The band of the antisymmetric C-H stretch of CH2 bonded to C and three Ru (one mode per cell) at the reacting site after the step ZnEt2 → ZnEt* + Et* on clean Ru(0001) (1.0 nm² cell) was studied in DFT-PBEsol (remark: not checked against measurements; the product may have lower forms), where its absolute IR intensity A per cell (E-field perpendicular to the surface) equals 0.1 km/mol.
Within DFT-PBEsol, the band of the Hf-O stretch of OH bonded to Hf (one mode per cell) at the reacting site before the step Hf-O-H* + Zr(NMe2)4 → Hf-O-Zr(NMe2)3* + HNMe2 (earlier: HfCl4 binds at O-H and loses Cl as HCl, then H2O replaces the grafted group's Cl with OH, releasing HCl (three times)) on α-cristobalite SiO2(101) slab bearing 4.9 single silanols (≡Si-OH) per square nanometer of surface (1.6 nm² cell) (remark: not checked against measurements; less sure, as it couples to atoms that were held) is found to have an absolute IR intensity A per cell (E-field perpendicular to the surface) of 71 km/mol.
Within DFT-PBEsol, the band of the Mo-O stretch of O bonded to Mo (the higher in wavenumber of 2 such; one mode per cell) at the reacting site after the step O-H* + O-MoO2Cl* → (O)2MoO2* + HCl (earlier: MoO2Cl2 binds at O-H and loses Cl as HCl) on a-InGaZnO4 terminated by OH at an areal density of 6.9 nm⁻² (1.2 nm² cell) (remark: not checked against measurements; one small patch, and a learned potential made the glass; the product may have lower forms) is found to have an absolute IR intensity A per cell (E-field perpendicular to the surface) of 73 km/mol.
The band of the skeletal bend at Mo bonded to Cl, two O and Si (mixed with the motion of the slab's own bonds; one mode per cell) at the reacting site after the step Si-H* + MoO2Cl2 → Si-MoO2Cl* + HCl on Si(111), with one H on each top Si atom (1.2 nm² cell) was studied in rev-vdW-DF2 (remark: not checked against measurements; the product may have lower forms; less sure, as it couples to atoms that were held), where its absolute IR intensity A per cell (E-field perpendicular to the surface) equals 0.2 km/mol.
The band of the Si-N stretch of NH bonded to Hf and Si (mixed with the rock of NH2 bonded to Si; one mode per cell) at the reacting site after the step N-H* + HfCp(NMe2)3 → N-Hf(C5H5)(NMe2)2* + HNMe2 on β-Si3N4(0001) surface terminated with 6.0 NH2 and 6.0 NH per nm² (1.5 nm² cell) was studied in rev-vdW-DF2 (remark: not checked against measurements; the product may have lower forms), where its absolute IR intensity A per cell (E-field perpendicular to the surface) equals 25 km/mol.
The band of the antisymmetric Si-C stretch of CH3 bonded to Si (mixed with the rock of CH3 bonded to Si; 2 modes per cell) at the reacting site after the step Si-H* + SiMe3(NMe2) → Si-SiMe3* + HNMe2 on dimerized 2×1 (100) surface of Si0.5Ge0.5 with one hydrogen atom chemisorbed on each dimer atom (1.2 nm² cell) was studied in DFT-PBEsol (remark: not checked against measurements; one random arrangement of the alloy; the product may have lower forms), where its absolute IR intensity A per cell (E-field perpendicular to the surface) equals 0.1 km/mol.
The band of the Si-Cl stretch of Cl bonded to Si (mixed with the symmetric Mo-Si stretch of Si bonded to Cl and three Mo; one mode per cell) at the reacting site after the step SiH2Cl2 → SiH2Cl* + Cl* on clean Mo(110) (1.1 nm² cell) was studied in rev-vdW-DF2 (remark: not checked against measurements; the product may have lower forms), where its absolute IR intensity A per cell (E-field perpendicular to the surface) equals 75 km/mol.
The band of the Al-N stretch of NH2 bonded to Al (the higher in wavenumber of 2 such; one mode per cell) at the reacting site before the step N-H* + HfCl4 → N-HfCl3* + HCl on AlN(10-10), with one NH2 on each top Al and one H on each top N (0.9 nm² cell) was studied in rev-vdW-DF2 (remark: not checked against measurements; less sure, as it couples to atoms that were held), where its absolute IR intensity A per cell (E-field perpendicular to the surface) equals 62 km/mol.
Within DFT-PBEsol, the band of the antisymmetric B-H stretch of BH2 bonded to two Ge (one mode per cell) at the reacting site after the step B2H6(g) → BH3* + BH3(g) (at two bonded surface atoms (bare Ge and bare Ge)) on otherwise H-terminated Ge(110) (1.4 nm² cell) (remark: not checked against measurements; the product may have lower forms) is found to have an absolute IR intensity A per cell (E-field perpendicular to the surface) of 1.8 km/mol.
The band of the bend of OH bonded to two Al (mixed with the symmetric N-C stretch of CH3 bonded to N; rock of CH3 bonded to N; the higher in wavenumber of 2 such; one mode per cell) at the reacting site before the step O-H* + O-SiMe2(NMe2)* → (O)2SiMe2* + HNMe2 (earlier: SiMe2(NMe2)2 binds at O-H and loses NMe2 as HNMe2) on hydroxylated α-Al2O3(0001) surface with 15.3 bridging OH groups per nm² (1.4 nm² cell) was studied in rev-vdW-DF2 (remark: not checked against measurements), where its absolute IR intensity A per cell (E-field perpendicular to the surface) equals 0.6 km/mol.
Within DFT-PBEsol, the band of the O-H stretch of weakly hydrogen-bonded OH bonded to two Hf (the higher in wavenumber of 2 such; one mode per cell) at the reacting site before the step O-HfCl3* + H2O → O-HfCl2(OH)* + HCl (earlier: HfCl4 binds at O-H and loses Cl as HCl) on a-HfO2 terminated by OH at an areal density of 6.7 nm⁻² (1.2 nm² cell) (remark: not checked against measurements; one small patch, and a learned potential made the glass; rough, from few k-points) is found to have an IIR per cell (in-plane, x + y) of 310 km/mol.